Simulation summary

Calculations on an ordered monolayer of the alcohol C8H18O (R-OH → RO* + H*, R = octyl, H* on a surface anion) on pristine m-ZrO$_2$(-111) (coverage 4.51 molecules nm⁻², 2 per surface cell) with BEEF-vdW on rev-vdW-DF2 geometries (remark: this kind of calculation missed its lab check; such changes were mostly too negative; protons moved, so the layer isn't quite the equation's product) yield a ΔΦ (vacuum level shift, no band bending) of -1.45 eV.
Calculations on Cd on Si's site in α-quartz SiO2 in P3221 (charge +1, spin 3/2, about C1 symmetry) with HSE06 (remark: a lower, rearranged state exists) yield a spin population summed over all Cd atoms of 0.00 electrons, a spin population summed over all O atoms of 3.00 electrons and a spin population summed over all Si atoms of -0.01 electrons.